Formula & Space group & Functional & Result \\
\hline
rhombohedral KB2NbO6 & R-3, no. 148 & r2SCAN & calculated Eg^dir 3.205 eV \\
trigonal NaLi2YAs2 & P-3m1, no. 164 & HSE06 & calculated Eg^dir 1.977 eV; hole effective mass mh* harmonically averaged over directions 0.264 mₑ \\